transition-state theory on ωB97M-V//r²SCAN+rVV10 run on bare amorphous HfO2, tricarbonyl(trimethylenemethane)ruthenium adsorbed, 1.19 nm² cell, gas at 10 Pa (remark: not checked against measurements; one patch of a glass that a learned potential made; the adsorbed molecule has a nearly broken bond) finished: log10 of the equilibrium fractional coverage by the intact molecule, ignoring reactions (250 °C) = -3.8
transition-state theory on optB88-vdW//r²SCAN+rVV10 run on bare W(110) surface, (cyclopentadienyl)tris(dimethylamido)hafnium adsorbed on a full inhibitor layer of (dimethylamino)dimethyl(octyl)silane (bound by SiMe2(nOct)(NMe2) → SiC11H26N* + CH3*; 1.3 per nm²), less one molecule per cell,, simulation cell cross-section 1.48 nm² (remark: not checked against measurements; the inhibitors move aside, over an unknown barrier; with estimated vibrations) finished: Arrhenius activation energy of molecular desorption (250 °C) = 1.97 eV, log10 of the rate constant of molecular desorption in s⁻¹ (150 °C) = 0.5, log10 of the rate constant of molecular desorption in s⁻¹ (250 °C) = 5.0, log10 of the rate constant of molecular desorption in s⁻¹ (350 °C) = 8.0
r²SCAN+rVV10 run on dried amorphous SiO2, with strained, exposed Si and 1.4 free OH per nm², reaction O-H* + RuCp2 → O-Ru(C5H5)* + CpH (RuCp2 = bis(cyclopentadienyl)ruthenium), 1.45 nm² cell (remark: one patch of a glass that a learned potential made; the slab has a lower form) finished: length of the new Ru-O bond in the product = 1.93 Å
transition-state theory on r²SCAN+rVV10 run on bare Ru(0001) surface, tricarbonyl(trimethylenemethane)ruthenium adsorbed on a full inhibitor layer of hexafluoroacetylacetone (enol) (bound by Hhfac → C5HO2F6* + ½ H2; 2.5 per nm²), 1.57 nm² supercell, gas pressure 10 Pa (remark: not checked against measurements; with estimated vibrations) finished: log10 of the equilibrium fractional coverage by the intact molecule, ignoring reactions (250 °C) = -9.7
transition-state theory on rev-vdW-DF2//r²SCAN+rVV10 run on bare TiN(100) surface, reaction Y(MeCp)3 → Y(MeCp)2* + MeCp* (Y(MeCp)3 = tris(methylcyclopentadienyl)yttrium) at a full inhibitor layer of butanethiol (bound by BuSH → C4H9S* + ½ H2; 5.6 per nm²), 1.78 nm² supercell, gas pressure 10 Pa (remark: not checked against measurements; a structure isn't fully relaxed; a surface atom is drawn up, over an unknown barrier; from a constrained structure, not a true saddle; its electronic state is in doubt; the reference layer relaxed to a lower form; with estimated vibrations) finished: log10 of the rate constant of the reaction from the adsorbed state in s⁻¹ (250 °C) = -68.5
optB88-vdW//r²SCAN+rVV10 run on bare Cu(111) surface, reaction Ru(tmm)(CO)3 → Ru(tmm)(CO)2* + CO* (Ru(tmm)(CO)3 = tricarbonyl(trimethylenemethane)ruthenium), simulation cell cross-section 0.88 nm² (remark: not checked against measurements) finished: reaction energy (from the separated reactants to the adsorbed products) = -1.12 eV
HSE06-D3(BJ)//r²SCAN+rVV10 run on H-terminated Si(110) (one H per top-layer Si atom), reaction Si-H* + Hf(MeCp)2Me(OMe) → Si-Hf(MeCp)2Me* + MeOH (Hf(MeCp)2Me(OMe) = methoxo(methyl)bis(methylcyclopentadienyl)hafnium), simulation cell cross-section 1.25 nm² (remark: not checked against measurements) finished: reaction energy (from the separated reactants to the adsorbed products) = 0.96 eV, reaction energy (from the separated reactants to the separated products) = 1.35 eV, reaction energy (from the separated reactants to the separated products, with the surface annealed) = 0.94 eV, desorption energy of the gaseous product = 0.39 eV
rev-vdW-DF2//r²SCAN+rVV10 run on amorphous Si3N4 with 4.3 NH2 and 4.3 NH per nm², reaction N-H* + MoCl5 → N-MoCl4* + HCl at a full inhibitor layer of phenol (bound by phenol → C6H5O* + H*; 1.7 per nm²), less one molecule per cell,, 1.16 nm² cell (remark: not checked against measurements; its edge-sharing tetrahedra may be unusually reactive; its electronic state is in doubt; one patch of a glass that a learned potential made; the slab has a lower form) finished: activation barrier (from the adsorbed state) = 0.60 eV